First-principles data

rhombohedral PtAg2Cu3(11-20) surface [R3m], 8.1 Å thick film
functional: HISS
calculated band gap: 0.0 eV

Ca4Sn2N, (001) film, about 7 Å thick (on the ordered crystal's own axes)
functional: DFT-r2SCAN
calculated band gap: 0.0 eV